First-principles data

Nb₃Zr₂N₅ (R3̄m)
functional: DFT-PBE
DOS within ~0.2 eV of E_F: 0.421 states/eV per atom

PtTe (R-3m)
functional: vdW-DF-cx
DOS within ~0.2 eV of E_F: 0.515 states/eV per atom
Fermi-surface average of v_F: 7.455 10⁵ m/s

Co₂ZrSi₂ (I4/mmm), (001) plane strained biaxially by +1%
functional: DFT-PBEsol
DOS within ~0.2 eV of E_F: 0.557 states/eV per atom
E_strained − E_unstrained: 2.987 meV/atom
mean in-plane normal stress in the tension-positive convention: 3.400 GPa

TaVWN₃ (Amm2), at p = 1.5 GPa
functional: LAK
DOS within ~0.2 eV of E_F: 0.419 states/eV per atom

ZnGeSe2 (P4mm), on the lattice of SnGeSe2
functional: rVV10
DOS within ~0.2 eV of E_F: 0.240 states/eV per atom
Fermi-surface average of v_F: 5.515 10⁵ m/s

SnBiSbSe4 (R3m), +1% uniaxial strain along [0001]
functional: DFT-r2SCAN
DOS within ~0.2 eV of E_F: 0.386 states/eV per atom
E_strained − E_unstrained: 0.173 meV/atom
uniaxial stress (tension positive): 0.154 GPa

TiSeTe, two-dimensional structure, keeping the HfSeTe lattice
functional: DFT (LDA)
remark: doubtful
DOS within ~0.2 eV of E_F: 0.309 states/eV per atom

BaAl₄ (I4/mmm), (001) plane strained biaxially by +1.5%
functional: r2SCAN+D3(BJ)
DOS within ~0.2 eV of E_F: 0.249 states/eV per atom
E_strained − E_unstrained: 3.388 meV/atom
mean in-plane normal stress in the tension-positive convention: 1.535 GPa

CuScO2 (P4/mmm)
functional: PBE+D3(BJ)
DOS within ~0.2 eV of E_F: 0.292 states/eV per atom
Fermi-surface average of v_F: 5.263 10⁵ m/s

FeCoNi₂ (R3m)
functional: r2SCAN+rVV10
DOS within ~0.2 eV of E_F: 0.910 states/eV per atom
spin polarization near E_F: -69.25 %
largest local magnetic moment (spin contribution): 3.071 μ_B

PtFe (Pm3̄m), keeping the CoFe lattice
functional: r2SCAN+rVV10
DOS within ~0.2 eV of E_F: 0.869 states/eV per atom
Fermi-surface average of v_F: 4.504 10⁵ m/s
spin polarization near E_F: -79.52 %
largest local magnetic moment (spin contribution): 2.926 μ_B
observed: unstrained PtFe (CuAuI type, P4/mmm): ordered moment 2.8 μB (for Fe, 300 K, ordered, moment parallel to c, neutron diffraction)

TaSTe (P-6m2)
functional: PBE+D3(BJ)
DOS within ~0.2 eV of E_F: 1.105 states/eV per atom

WMoC (P3m1), -3% axial strain in the [11̄00] direction
functional: MS2
DOS within ~0.2 eV of E_F: 0.480 states/eV per atom
Fermi-surface average of v_F: 6.587 10⁵ m/s

Ba₂HgGeO₅ (Pmm2)
functional: DFT-r2SCAN
DOS within ~0.2 eV of E_F: 0.136 states/eV per atom

CaBe2Ge2-type SrPt₂As₂
functional: WC
remark: doubtful
DOS within ~0.2 eV of E_F: 0.618 states/eV per atom

WTiSi₂ (Imm2), -1% axial strain in the [001] direction
functional: DFT-PBE
DOS within ~0.2 eV of E_F: 0.354 states/eV per atom
Fermi-surface average of v_F: 5.413 10⁵ m/s